Computed values

InP, Pt_In center, N↑ − N↓ equivalent to 3 μB at q = 0 and 2 μB at q = -1
functional: DFT (r2SCAN)
remark: the spin is unsure; such energies were too low in their lab check
vertical transition energy for radiative electron capture, initial charge state 0: 0.23 eV
vertical photoionization energy for electron emission from charge state -1: 0.55 eV
vertical emission energy for radiative hole capture at charge state -1: 0.48 eV
vertical optical ionization energy, hole to the valence band, initial charge state 0: 0.80 eV

α-Al2O3 (space group R-3c), N_O center, N↑ − N↓ equivalent to 1 μB at q = +4 and 0 μB at q = +3
functional: hybrid DFT (HSE06)
remark: it has rearranged away from the named sites; the same atoms are lower as another defect; an unsure charge correction; such energies were too low in their lab check
vertical transition energy for radiative electron capture, initial charge state +4: 6.04 eV
vertical optical ionization energy, hole to the valence band, initial charge state +4: 2.07 eV